Crystal, Space group, System, Theory, Calculated band gap Eg [eV], measured
Ba2ZnWO6, Fm-3m, -, AM05, 3.02, -
Ba₄Cl₂Ge₃S₉, #173, using the r2SCAN-rVV10 relaxed structure, r2SCANh, 3.73, band gap = 2.91 eV (hexagonal)
Cd₃Cs₂Te₄, #72, -, SCAN, 2.04, band gap = 2.45 eV (direct)
wolframite NiO₄W, -, -, PBE0, 4.85, band gap = 2.97 eV (wolframite)
Heusler Ru2TiSn, Fm-3m, -, r2SCAN+rVV10, 0.15, -
orthorhombic LaGaO3, Pnma, -, vdW-DF-cx, 3.67, band gap = 4.4 eV (orthorhombic perovskite)
K₂S₅Sn₂, #15, -, AM05, 1.50, band gap = 2.36 eV (monoclinic)
I₅Nb, #2, -, LDA, 0.47, I5Nb (phase not stated): band gap = 1.0 eV
O₄SiZn₂, #148, -, HSEsol, 4.81, band gap = 5.4 eV (willemite)
spinel CdFe2O4, Fd-3m, on the r2SCAN+U structure, PBE0, 4.17, band gap = 2.3 eV (n-type electrode)
Ba₃ClO₁₀P₃, #29, -, PBE0, 7.78, -
Fe2BP3O12, P63/m, on the r2SCAN+U structure, HISS, 5.13, -